DFT results

Formula, Space group, Functional, Electronic density of states at the Fermi level N(E_F) [per eV per atom]
Sn4PdIr2, No. 166, DFT (r2SCAN), 0.40